Calculated properties

According to HSE06-D3(BJ)//r²SCAN+rVV10 with a CCSD(T) cluster correction, the etch step (*O)3SiF + HBr(g) → (*O)2SiBrF + *OH (HBr breaking the Si-O back bond) on OH-terminated amorphous SiO2 (4.1 OH nm⁻²) (at the Si that starts bonded to F at 1.56, O at 1.61, O at 1.62 and O at 1.63 Å, whose 1.63 Å bond breaks, 1.45 nm² cell) (remark: not checked against measurements; one patch of a glass that a learned potential made; one site of one small amorphous model; the surface is metastable, as it has a lower form) has an adsorption energy E_ads before reaction (negative = exothermic) of -0.56 eV and an energy change on forming the product from the separated reactants of -0.77 eV. At the r²SCAN+rVV10 level, the reaction C2H2(g) → C2H2* (addition to dangling bonds; one C atom bonds to each site) at the two atoms of one dimer (bare Si and bare Si) on otherwise H-covered Si(001)-2×1 (2.36 nm² cell) (remark: not checked against measurements) shows an E_ads before reaction (negative = bound) of -0.51 eV and an E(product) − E(separated reactants) of -3.14 eV.